DFT results

Within DFT (r2SCAN), orthorhombic CaAg₃Ga₂ in Cmmm (-2% (001) biaxial strain) is found to have a DOS near EF (about ±0.2 eV) of 0.306 states/eV per atom and an average in-plane normal stress (+ tensile, − compressive) of -3.119 GPa.

tetragonal HfPdNi₂Ge₂ in P4mm (+3% (001) biaxial strain) was studied in vdW-DF2, where its DOS near EF (about ±0.2 eV) equals 0.898 states/eV per atom.